- Ir3FeNb2 in Cmmm: r2SCAN+rVV10 DOS within ~0.2 eV of E_F 0.469 states/eV per atom, spin polarization around the Fermi energy -29.09 %, largest local spin magnetic moment μ_spin 2.469 Bohr magnetons
- In2Pt12ZrHf in I4/mmm, (110) plane strained biaxially by +4.5%: PET-MAD-S 1.6 (machine-learned potential) mean atomic volume 17 Å3/atom